First-principles data

At the PET-OMat-S (machine-learned potential) level, CsNaGeAs2 [Ima2] shows a lowest optical phonon at the zone centre (negative if imaginary) of -38.07 cm⁻¹.
At the PBEsol level, InKH2O2 [C2] shows a lowest optical phonon at the zone centre (negative if imaginary) of -49.08 cm⁻¹.
According to PBE, Ga4PAs2Sb [I-42m] has a lowest optical phonon at the zone centre (negative if imaginary) of 74.68 cm⁻¹.
According to MACE-MPA-0 (machine-learned potential), cassiterite (tin dioxide) (-1.6% biaxial strain in the (001) plane) has a lowest optical phonon at the zone centre (negative if imaginary) of 96.46 cm⁻¹.
At the r2SCAN level, Ge4C [I-4m2] shows a lowest optical phonon at the zone centre (negative if imaginary) of 66.52 cm⁻¹.
According to MACE-MPA-0 (machine-learned potential), IrCo2Ni [P4/mmm] (at 4 GPa) has a lowest optical phonon at the zone centre (negative if imaginary) of 115.2 cm⁻¹.
According to PET-MAD-S 1.6 (machine-learned potential), LaAu2Si2 [I4/mmm] has a lowest optical phonon at the zone centre (negative if imaginary) of 49.48 cm⁻¹.
At the PBE level, Cs2FBr [P4/mmm] shows a lowest optical phonon at the zone centre (negative if imaginary) of -61.15 cm⁻¹, a mean electronic relative permittivity of 2.795, a long-wavelength refractive index (mean over directions) of 1.672 and a birefringence (extraordinary less ordinary index) of -0.003.